DFT results

Y3CuGeS7 (P6_3, #173), vacant Cu site by r²SCAN with HSE06 band edges => transition level (-1/+1) above Ev 0.31 eV, transition level (-1/+1) below Ec 2.55 eV
beta-silver vanadium trioxide (Cm, #8), Fe-on-vanadium substitution, 2a site at x = 0.42, y = 0, z = 0.64, in equilibrium with the competing phases the host would decompose into by r²SCAN with HSE06 band edges (remark: further charges may be stable) => formation energy E_f of the defect with charge +3 for a Fermi level at the top of the valence band 2.25 eV, formation energy E_f of the defect with charge 0 for a Fermi level at the top of the valence band 1.61 eV, formation energy E_f of the defect with charge -1 for a Fermi level at the top of the valence band 3.01 eV, formation energy E_f of the defect with charge -2 for a Fermi level at the top of the valence band 4.93 eV
Heusler Co2ZrAl (100), terminated by a half-occupied layer of Co, with ZrAl beneath by r2SCAN meta-GGA => m_loc of the uppermost Co sites 1.38 μ_B
monoclinic Ba2BiSbO6 (31-1), O-terminated, with O and O beneath by r2SCAN meta-GGA => outward relaxation of surface O atoms relative to the slab center -0.44 Å
CuPS3 (101) (P4_2/mnm, #136), S-terminated, with Cu beneath, from the bulk band edges by r2SCAN meta-GGA => electron affinity (EA) 4.01 eV
hexavanadium tridecaoxide (Fmmm, #69) by r²SCAN+U => shortest V–O distance 1.64 Å
HfZr3O8 (P1), N on O's site, site 1a at 0.34 0.36 0.4, in the growth that favours it most by r²SCAN with HSE06 band edges (remark: further charges may be stable) => ΔHf (EF = E_VBM + Eg/2) 1.46 eV
Hg3Se2Cl2 (I2_13, #199), Cl on the Se site, at the defect's most favorable μ limit by r²SCAN+rVV10 with HSE06 band edges => formation energy E_f of the defect with charge +1 for a Fermi level at the top of the valence band -1.07 eV, formation energy E_f of the defect with charge -1 for a Fermi level at the top of the valence band 3.12 eV
B-ditantalum pentoxide, self-trapped hole (STH) by r2SCAN meta-GGA => energy gain upon self-trapping 0.51 eV, level position above the VBM 1.68 eV, energy cost of the lattice distortion 1.17 eV, activation energy for hopping 0.24 eV
La2TeS2 (10-10) (P-3m1, #164), terminated by a half-occupied layer of Te, with LaS beneath by r²SCAN+rVV10 => direction-averaged surface stress (tensile positive) 0.2 N/m
fluorite calcium difluoride, Y–H complex (Y_Ca–H_i) by HSE06 hybrid DFT (remark: the host may rearrange around Y_Ca–H_i(-1); the host may rearrange around Y_Ca–H_i(-2)) => double acceptor level (-2/-1) above Ev 9.40 eV, double acceptor level (-2/-1) below Ec 0.05 eV
lead monosulfide (I4/mmm, #139) by r²SCAN+rVV10 => calculated bandgap in the monolayer limit 2.09 eV, calculated monolayer band gap with spin-orbit coupling 1.62 eV
wurtzite-stannite CZGeS (Pmn2_1, #31), Ge on the Zn site by HSE06 hybrid DFT (remark: further charges may be stable) => double donor level (+1/+2) above Ev 0.30 eV, double donor level (+1/+2) below Ec 1.47 eV, donor level (0/+1) above Ev 0.36 eV, donor level (0/+1) below Ec 1.41 eV
Ba3(BO3)As (P63/mmc), (11-24) surface, ending in BaO over BaBOAs by r2SCAN meta-GGA => depth of empty surface states below the conduction band minimum 0.41 eV, direction-averaged surface stress (tensile positive) -0.4 N/m
ordered Ga0.25Al0.75N (Cm, #8), N on the Al site, crystallographic site 2a located at 0.5, 0, 0.5 by HSE06 hybrid DFT (remark: further charges may be stable) => double donor level (+1/+2) above Ev 1.16 eV, double donor level (+1/+2) below Ec 3.73 eV, donor level (0/+1) above Ev 2.16 eV, donor level (0/+1) below Ec 2.73 eV, acceptor level (-1/0) above Ev 2.78 eV, acceptor level (-1/0) below Ec 2.11 eV
w-BN (P63mc), B vacancy by r²SCAN with HSE06 band edges => ZPL of the conduction-band-to-defect transition (initial charge state -2) 2.82 eV, reorganisation energy λ for electron capture by a centre of charge -2 0.52 eV, mean phonon energy of the q → q − 1 electron-capture transition with q = -2 139 meV, lower limit on the Huang–Rhys factor for electron capture by a center of charge -2 3.7, configuration-coordinate crossing-point barrier for electron capture by the -2 charge state 2.57 eV, emission peak energy for radiative electron capture in charge state -2 2.31 eV